When FeLi2NiO4 [I-4m2] is calculated with DFT-LDA, the formation energy from the elements is -1.71 eV atom⁻¹.